Computed values

[LDA] KTaO3 (space group Pm-3m): CBM effective mass = 0.37 m0 [experiment: electron mass = 0.69 m_e (perovskite)]
[r2SCAN+D3(BJ)] tetragonal BiOBr (space group P4/nmm): CBM effective mass = 0.37 m0